1. Sr2Pt4GeAs3 (P-4m2): r2SCAN density of states at the Fermi level 0.53 per eV per atom
2. ZnMgCa (Pnma, no. 62): r2SCAN density of states at the Fermi level 0.54 per eV per atom
3. hcp Ho (P63/mmc): r2SCAN density of states at the Fermi level 0.85 per eV per atom
4. ZnAuCu2Sc4 (R-3m, no. 166): r2SCAN density of states at the Fermi level 0.70 per eV per atom
5. Co2La5B6 (R-3m, no. 166): r2SCAN density of states at the Fermi level 0.43 per eV per atom
6. AlCuLa (Pnma, no. 62): r2SCAN density of states at the Fermi level 0.62 per eV per atom
7. YPd5Si (P4/mmm): r2SCAN density of states at the Fermi level 0.14 per eV per atom
8. barium silicide (P6/mmm, no. 191): r2SCAN density of states at the Fermi level 0.62 per eV per atom
9. MnAg3F8 (R-3, no. 148): r2SCAN+U density of states at the Fermi level 0.41 per eV per atom
10. InV2TaC2 (P63/mmc, no. 194): r2SCAN density of states at the Fermi level 0.47 per eV per atom
11. GaIr5Mg2B2 (P4/mbm, no. 127): r2SCAN density of states at the Fermi level 0.22 per eV per atom
12. SnGaTi4N2 (P-6m2, no. 187): r2SCAN density of states at the Fermi level 0.49 per eV per atom
13. Ca2Ge2Bi (Cmmm, no. 65): r2SCAN+rVV10 density of states at the Fermi level 0.35 per eV per atom
14. Al4Au2CaSi (P4/nmm, no. 129): r2SCAN density of states at the Fermi level 0.23 per eV per atom
15. Mg5Zn4Sn (P4/mmm): r2SCAN density of states at the Fermi level 0.38 per eV per atom
16. AlGa6Zn5 (C2/m, no. 12): r2SCAN density of states at the Fermi level 0.27 per eV per atom